Calculated properties

TaZr2N3 (space group No. 139) (+1.5% uniaxial deformation along [100]) was studied in r²SCAN, where its near-Fermi-level density of states (DOS, window half-width ≈ 0.2 eV) equals 0.355 states/eV per atom and its stress along the uniaxial loading direction (positive for tension) equals 4.077 GPa. Within rev-vdW-DF2, Bi4SbO4Br (space group C2/m) is found to have a near-Fermi-level density of states (DOS, window half-width ≈ 0.2 eV) of 0.079 states/eV per atom. A 2D slab of Ti2S2Se was studied in PBEsol, where its near-Fermi-level density of states (DOS, window half-width ≈ 0.2 eV) equals 0.788 states/eV per atom. TaNbP2 (space group No. 25) (-0.5% uniaxial deformation along [100]) was studied in PBEsol, where its near-Fermi-level density of states (DOS, window half-width ≈ 0.2 eV) equals 0.175 states/eV per atom, its strain energy equals 0.306 meV/atom and its stress along the uniaxial loading direction (positive for tension) equals -1.119 GPa. Within PBE, WMo2 (space group No. 69) (biaxially strained by +2% in the (100) plane) is found to have a near-Fermi-level density of states (DOS, window half-width ≈ 0.2 eV) of 0.573 states/eV per atom, a mean Fermi speed of 7.209 10⁵ m/s, a strain energy of 20.11 meV/atom and an average in-plane normal stress (+ tensile, − compressive) of 10.08 GPa. PbSi3C2Ge2 (space group Amm2) (at 10 GPa) was studied in LDA, where its near-Fermi-level density of states (DOS, window half-width ≈ 0.2 eV) equals 0.230 states/eV per atom. Within PBE, IrPt2NiSi4 (space group No. 6) (biaxially strained by +0.5% in the (010) plane) is found to have a near-Fermi-level density of states (DOS, window half-width ≈ 0.2 eV) of 0.247 states/eV per atom. CoNiSnSi (space group No. 99) was studied in r²SCAN (remark: doubtful), where its near-Fermi-level density of states (DOS, window half-width ≈ 0.2 eV) equals 0.522 states/eV per atom. Within PBEsol, a 2D slab of VFeCl6 (keeping the VFeBr6 lattice) is found to have a near-Fermi-level density of states (DOS, window half-width ≈ 0.2 eV) of 0.840 states/eV per atom, a spin polarisation near the Fermi level of -100 % and a maximum spin magnetic moment on a single atom of 3.667 μ_B. Within PBEsol, HfMoNbN3 (space group No. 44) (under 16 GPa pressure) is found to have a near-Fermi-level density of states (DOS, window half-width ≈ 0.2 eV) of 0.383 states/eV per atom. Nb2CAl (space group P63/mmc) (on the lattice of Nb2CSn) was studied in PBEsol, where its near-Fermi-level density of states (DOS, window half-width ≈ 0.2 eV) equals 0.447 states/eV per atom. Within rSCAN, face-centered cubic platinum (remark: doubtful) is found to have a near-Fermi-level density of states (DOS, window half-width ≈ 0.2 eV) of 1.760 states/eV per atom. Within SCAN, YTaP2Cl2 (space group P-6m2) (remark: doubtful) is found to have a near-Fermi-level density of states (DOS, window half-width ≈ 0.2 eV) of 0.619 states/eV per atom. HfSi (space group P63/mmc) (at 6 GPa) was studied in LAK (remark: doubtful: the k-mesh, or the interpolation on it, may be too coarse), where its near-Fermi-level density of states (DOS, window half-width ≈ 0.2 eV) equals 0.264 states/eV per atom and its mean Fermi speed equals 5.727 10⁵ m/s. K2AuTlI6 (space group P4/mmm) was studied in WC, where its near-Fermi-level density of states (DOS, window half-width ≈ 0.2 eV) equals 0.333 states/eV per atom. Within PBEsol, Al2Cu (space group I4/mmm) (+1% uniaxial strain along [100]) is found to have a near-Fermi-level density of states (DOS, window half-width ≈ 0.2 eV) of 0.366 states/eV per atom and a stress along the uniaxial loading direction (positive for tension) of 1.343 GPa. Within r²SCAN, Ag (space group R-3m) (+3% uniaxial strain along [1-100]) is found to have a near-Fermi-level density of states (DOS, window half-width ≈ 0.2 eV) of 0.268 states/eV per atom, a mean Fermi speed of 13.92 10⁵ m/s and a stress along the uniaxial loading direction (positive for tension) of 2.220 GPa. MnFeCo2Ni4 (space group No. 25) (uniaxial strain ∥ [100]: +2%, transverse dimensions constant) was studied in PBE, where its near-Fermi-level density of states (DOS, window half-width ≈ 0.2 eV) equals 0.941 states/eV per atom, its spin polarisation near the Fermi level equals -37.88 %, its maximum spin magnetic moment on a single atom equals 3.129 μ_B, its strain energy equals 3.070 meV/atom and its stress along the uniaxial loading direction (positive for tension) equals 4.715 GPa. Within PBEsol, Hf3NiSi4 (space group No. 6) (biaxially strained by +2.25% in the (010) plane) is found to have a near-Fermi-level density of states (DOS, window half-width ≈ 0.2 eV) of 0.515 states/eV per atom, a strain energy of 9.084 meV/atom and an average in-plane normal stress (+ tensile, − compressive) of 3.667 GPa. Cu (space group Fm-3m) was studied in PBEsol, where its near-Fermi-level density of states (DOS, window half-width ≈ 0.2 eV) equals 0.296 states/eV per atom, its mean Fermi speed equals 10.98 10⁵ m/s and its melting temperature Tm equals 1433 K. Experimentally, it has a melting point of 1083 °C (fcc, oxygen-free copper). In3AsSb2 (space group No. 156) ((0001) plane strained biaxially by +1.5%, remaining dimensions unchanged) was studied in PBEsol, where its near-Fermi-level density of states (DOS, window half-width ≈ 0.2 eV) equals 0.047 states/eV per atom, its strain energy equals 4.827 meV/atom and its average in-plane normal stress (+ tensile, − compressive) equals 1.537 GPa. HfNi2Si2 (space group I4/mmm) (+0.8% biaxial strain in the (001) plane) was studied in PBE, where its near-Fermi-level density of states (DOS, window half-width ≈ 0.2 eV) equals 0.508 states/eV per atom, its strain energy equals 1.015 meV/atom and its average in-plane normal stress (+ tensile, − compressive) equals 1.678 GPa. Within LDA, hcp lithium is found to have a near-Fermi-level density of states (DOS, window half-width ≈ 0.2 eV) of 0.483 states/eV per atom. NiSi2 (nickel disilicide) (space group No. 225) was studied in LDA, where its near-Fermi-level density of states (DOS, window half-width ≈ 0.2 eV) equals 0.290 states/eV per atom and its mean Fermi speed equals 6.609 10⁵ m/s. ScTaTi4 (space group No. 216) (keeping the ScTaV4 lattice) was studied in PBE, where its near-Fermi-level density of states (DOS, window half-width ≈ 0.2 eV) equals 2.110 states/eV per atom, its spin polarisation near the Fermi level equals -0.10 % and its maximum spin magnetic moment on a single atom equals 0.463 μ_B. InSe (indium monoselenide) (space group No. 216) was studied in r2SCAN+rVV10, where its near-Fermi-level density of states (DOS, window half-width ≈ 0.2 eV) equals 0.586 states/eV per atom and its mean Fermi speed equals 4.876 10⁵ m/s. Cd5Al3 (space group No. 38) ((001) plane strained biaxially by -1.5%, remaining dimensions unchanged) was studied in PBEsol, where its near-Fermi-level density of states (DOS, window half-width ≈ 0.2 eV) equals 0.352 states/eV per atom and its average in-plane normal stress (+ tensile, − compressive) equals -2.866 GPa. Within LAK, Pt2Si (diplatinum silicide) (space group No. 194) is found to have a near-Fermi-level density of states (DOS, window half-width ≈ 0.2 eV) of 0.355 states/eV per atom. Within LDA, rock-salt CdTe (space group Fm-3m) is found to have a near-Fermi-level density of states (DOS, window half-width ≈ 0.2 eV) of 0.427 states/eV per atom, a mean Fermi speed of 6.097 10⁵ m/s, a G_VRH of 27.94 GPa, a polycrystalline Young's modulus (Hill) of 73.46 GPa, a total energy per atom referenced to the wurtzite (B4) structure of 50.65 meV/atom and a Poisson's ratio (Voigt–Reuss–Hill average) of 0.315. Experiment gives CdTe (F-43m) a shear modulus of 14.2 GPa and a Poisson's ratio of 0.4. Experiment gives CdTe (zincblende, F-43m) a Young's modulus of 37 GPa. A 2D slab of AlInSeTe2 was studied in PBE, where its near-Fermi-level density of states (DOS, window half-width ≈ 0.2 eV) equals 0.285 states/eV per atom. Within LDA, MnFeB8 (space group No. 10) (remark: doubtful) is found to have a near-Fermi-level density of states (DOS, window half-width ≈ 0.2 eV) of 0.214 states/eV per atom and a spin polarisation near the Fermi level of -5.54 %. Fe4PtNi5 (space group P2/m) (-4.5% biaxial strain in the (100) plane) was studied in LAK, where its near-Fermi-level density of states (DOS, window half-width ≈ 0.2 eV) equals 0.576 states/eV per atom, its spin polarisation near the Fermi level equals -57.96 % and its maximum spin magnetic moment on a single atom equals 3.006 μ_B.